Computed values

- RbPBr6 [C2/m]: rev-vdW-DF2 (remark: doubtful: the gap is so narrow that the bands may be crossed or inverted) computed minimum vertical band gap 0.266 eV
- As$_2$Sb$_2$S$_3$ [R$\bar{3}$m, rhombohedral]: HSE06+D3(BJ) near-Fermi-level density of states (DOS, window half-width ≈ 0.2 eV) 0.077 states/eV per atom
- CrVNb$_4$C$_2$N$_4$ [Cm, monoclinic], +1.5% biaxial strain in the (100) plane: PBEsol+DMFT maximum long-time d-shell magnetic moment in the paramagnetic phase 0.253 Bohr magnetons, largest instantaneous d-shell moment m$_{inst}$ 1.891 Bohr magnetons, quasiparticle mass enhancement 1.190
- Zn$_2$CdMgS$_4$ [I$\bar{4}$2m, tetragonal]: r2SCAN volume per atom 21.7 Å³/atom
- Li2ClI [I-42d], +3% biaxial strain in the (001) plane: PBEsol volume per atom 25.8 Å³/atom
- CuPdNi2Ge2 [P4mm]: r2SCAN volume per atom 13.4 Å³/atom
- VAlO$_4$ [F$\bar{4}$3m, cubic], +1% biaxial strain in the (001) plane: CHGNet 0.3.0 (machine-learned potential) E$_{strained}$ − E$_{unstrained}$ 0.618 meV per atom, mean biaxial stress (tension positive) 0.479 GPa
- hR24-WB$_3$: vdW-DF3-opt1 near-Fermi-level density of states (DOS, window half-width ≈ 0.2 eV) 0.103 states/eV per atom
- SnHg$_2$SiAs$_4$ [I$\bar{4}$, tetragonal]: HISS computed band gap 0.45 eV
- PdAgO$_2$ [Pmmm, orthorhombic]: LDA formation energy from the elements -0.50 eV atom⁻¹
- Cu$_4$PtIr$_3$ [P4/mmm, tetragonal]: r2SCAN calculated density 16.21 g cm⁻³, average nearest-neighbor distance ⟨d$_{NN}$⟩ 2.632 Å, unit-cell parameter a 2.677 Å, c-axis length 14.67 Å, average first-shell bond length around the Cu site 2.760 Å
- Ga$_3$InTe$_2$S$_2$ [P3m1, trigonal], at 1.5 GPa: HSE06+D3(BJ) computed minimum vertical band gap 0.692 eV
- ZrGe2O6 [P-31m]: PBEsol volume per atom 10.5 Å³/atom
- Y$_2$GeSi$_2$ [Immm, orthorhombic]: HSE06 (remark: without LO-TO splitting) top zone-centre optical mode 399 1/cm
- Sr$_6$S$_5$Se [C2/m, monoclinic], +2.25% biaxial strain in the (001) plane, other dimensions held: PBEsol (remark: doubtful: two programs disagree under PBEsol) E$_{strained}$ − E$_{unstrained}$ 9.815 meV per atom
- TiTa$_2$Si$_2$C$_5$ [P3m1, trigonal], -1.5% biaxial strain in the (11-20) plane: PET-OMAD-S (machine-learned potential) (remark: without LO-TO splitting) top zone-centre optical mode 813 1/cm